Crystal	Space group	Functional	Weighted surface energy of the Wulff shape [J m-2]	Surface area fraction of the dominant form on the equilibrium crystal shape [%]	Flatness of the equilibrium crystal shape	Elongation of the crystal's equilibrium form	Sphericity of the Wulff shape	E_form (5 nm NP) [eV atom⁻¹]
Hf₈TaTlGa₂C₆Bi₂	R-3m, rhombohedral	r2SCAN+rVV10	0.79	72	4.81	1	0.61	-0.669
La6MoO12	R-3	r2SCAN	0.66	73	1	1.05	0.86	-3.344